First-principles data

Q: What does r²SCAN+U give for V₃O₄F₂ (No. 7)?
A: The stiffness matrix element C11 is 223 GPa, the stiffness matrix element C12 is 149 GPa, the stiffness matrix element C13 is 131 GPa, the stiffness matrix element C22 is 236 GPa, the stiffness matrix element C23 is 139 GPa and the stiffness matrix element C33 is 359 GPa.

Task: estimate the r²SCAN+rVV10 result for CaEuPBr (R3m).
Answer: C_abs/V of a small sphere in water (400–700 nm) 6.6 μm²/μm³ and C_abs/V of a small sphere in water (700–1350 nm) 3.4 μm²/μm³